First-principles data

formula & system & functional & remark & electronic density of states near the Fermi level (within about 0.2 eV) [states/eV per atom] \\
\hline
marcasite-type RuN2 & uniaxial [001] strain of +4.5%, laterally clamped & DFT-PBEsol & doubtful: the average over energy may be far from the value at the Fermi level itself, and can even change the other way & 0.476 \\